DFT results

compound & case & functional & remark & ⁷¹Ga QCC (C_Q) [MHz] \\
\hline
low-density amorphous structure of InGaZnO4 at 5.24 grams per cubic centimetre & Ga atom (bonded to 4 O; 3.06 Å from the defect) at interstitial H (charge -1; as H on metal; nearest metals In at 1.9 Å, In at 2.1 Å, Ga at 3.1 Å, Ga at 3.1 Å and Zn at 3.4 Å) & HSE06 on r²SCAN geometries & such values missed their lab check; a learned potential made the glass; usually not the lowest form at this charge & 9.5 \\